The reaction S-H* + MoO2Cl2 → S-MoO2Cl* + HCl (first ligand exchange) on Ge(100)-(2×1) with each dimer carrying SH on one atom and H on the other, SH always on the same side of the row (1.28 nm² cell) was studied in RPBE//r2SCAN+rVV10 (remark: not checked against measurements), where its energy of adsorption before reaction, with negative values for bound states equals 0.51 eV, its ΔE_rxn from the separated reactants to the separated products equals 0.53 eV, its E(separated products, best site found) − E(separated reactants) equals 0.79 eV, its reaction energy to the adsorbed product state, referenced to the separated reactants, before desorption equals 0.89 eV and its ΔE_des of the gaseous product equals -0.37 eV.

the gas-phase DEA pathway from CH2CHO to the fragment anion CH2⁻ and its neutral counterpart HCO (parent molecule: vinoxy radical) was studied in B2GP-PLYP-D3(BJ)//ωB97X-D3(BJ) (remark: not checked against measurements), where its 0 K thermochemical limit for the reaction equals 3.57 eV.

A hydroxyl's O at interstitial H (charge -1; with two electrons trapped on metals) in amorphous oxide with a metal composition of In:Ga:Zn = 3:1:1 was studied in DFT (r2SCAN) (remark: such values missed their lab check; a learned potential made the glass; most sites may ionize in a larger cell; most sites include a lasting rearrangement of the glass; most sites are probably less stable than at charge +1), where its mean absolute ¹⁷O NQCC (C_Q) of 15 oxygen sites equals 5.99 MHz, its lowest absolute value of C_Q(¹⁷O) across 15 sites equals 2.95 MHz, its greatest magnitude of C_Q = e²qQ/h for ¹⁷O among 15 sites equals 7.44 MHz, its 1σ spread in the magnitude of C_Q(¹⁷O) across 15 sites equals 1.17 MHz, its size of the quadrupole coupling C_Q of ¹⁷O (mean over the 5 sites where it's bonded to 2 In) equals 6.53 MHz and its average absolute ¹⁷O quadrupole coupling constant C_Q for the 3 sites where O is bonded to 2 In and 1 Zn equals 4.99 MHz.

gaseous C2H6 (10 Pa in 100 Pa of N2) was studied in unimolecular rate theory on ωB97M(2)//PBE0-D3(BJ) (remark: the same calculation in ωB97M-V missed its lab check on main-group rates; faster routes may be missing), where its log10 of the upper limit to the total single-step unimolecular decomposition rate in s⁻¹ at 100 °C equals -35.8, its log10 of the upper limit to the total single-step unimolecular decomposition rate in s⁻¹ at 200 °C equals -24.8, its log10 of the upper limit to the total single-step unimolecular decomposition rate in s⁻¹ at 300 °C equals -17.6 and its log10 of the upper limit to the total single-step unimolecular decomposition rate in s⁻¹ at 400 °C equals -12.7.

Within r2SCAN+rVV10, the antipolar Pbca phase of Hf0.5Zr0.5O2 with Ca substituted on 9.38% of the cation sites and 4.69% of the O sites vacant for charge compensation (stress-free, one quasi-random Zr15Hf14Ca3O61 cell) is found to have an effective coordination number of O of 3.4 and a mean O bond length of 2.141 Å.

Within HSE06 on r2SCAN+rVV10 geometries, the (21-30) 180° domain wall in wurtzite LiI (an IDB* with a kink every 2½ cells, whose step moves those kinks, at +3% biaxial strain across the polar axis) (remark: not checked against measurements) is found to have a γDW of 17.1 mJ/m² and a domain-wall motion barrier per unit wall area of 13.7 mJ/m².

Within DD-PBE0, substitutional F at the O site in amorphous InGaZnO4 quenched at 3 K/ps (at an O site originally bonded to Ga at 1.82 Å, Zn at 1.91 Å, In at 2.07 Å) (remark: a learned potential made the glass; not checked against measurements; one site in one model) is found to have an incorporation energy of ½F2 into the O vacancy (initial charge 0, final charge +1, Fermi energy at the CBM, negative if exothermic) of -3.57 eV and an incorporation energy of ½F2 into the O vacancy (initial charge +2, final charge +1, Fermi energy at the CBM, negative if exothermic) of -6.00 eV.

Within harmonic transition-state theory on optB88-vdW//rev-vdW-DF2, the conversion of molecularly adsorbed N2 to 2 surface-bound N atoms on Si-terminated MoSi2(112) (tetragonal phase, preadsorbed N areal density 9.7 nm⁻²) (1.24 nm² cell) (remark: the same calculation in rev-vdW-DF2 missed its lab check on clean surfaces' barriers; the layer has a lower arrangement that the search missed; the surface itself rearranges; may include a further rebuilding of the surface) is found to have a log10 of the reactive sticking probability at 300 °C, assuming no blocking by the layer of -9.2.

SiH(ads) → H(ads) + Si(ads) on NiSi(111) (Ni/Si termination) was studied in r2SCAN+rVV10//rev-vdW-DF2 (remark: the same calculation in rev-vdW-DF2 missed its lab check), where its activation barrier relative to the adsorbed reactant equals 0.56 eV.

the electron-attachment-induced fragmentation of vapor-phase SiH2Br2 into SiHBr2⁻ and neutral H was studied in CCSD(T)//ωB97X-D3(BJ) (remark: not checked against measurements), where its 0 K thermochemical limit for the reaction equals 1.24 eV.

the gas-phase reaction TaCl4(Me-amd) → TaCl3(Me-amd) + Cl (Me-amd: N,N'-dimethylacetamidinato) was studied in a collision-limit estimate on ωB97M(2)//PBE0-D3(BJ) (remark: not checked against measurements), where its upper-limit estimate of log10(k∞ / s⁻¹) at T = 200 °C equals -24.5, its upper-limit estimate of log10(k∞ / s⁻¹) at T = 300 °C equals -17.2 and its upper-limit estimate of log10(k∞ / s⁻¹) at T = 400 °C equals -12.1.

An O atom (bonded to 4 Zn; 3.03 Å from the defect) at an O vacancy holding one H (charge -1; as H on metal; the missing O was bonded to 1 Ga and 2 Zn; nearest metals Ga at 1.9 Å, Zn at 2.0 Å, Zn at 2.5 Å, Zn at 3.5 Å and Zn at 3.6 Å) in amorphous oxide with a metal composition of In:Ga:Zn = 1:1:4 was studied in DFT (r2SCAN) (remark: such values missed their lab check; a learned potential made the glass; metals trap two of the electrons, and in HSE06 such forms are almost never as stable as charge +1; includes a lasting rearrangement of the glass), where its electric quadrupole coupling constant C_Q of the O-17 nucleus equals 1.20 MHz and its electric field gradient asymmetry parameter equals 0.52.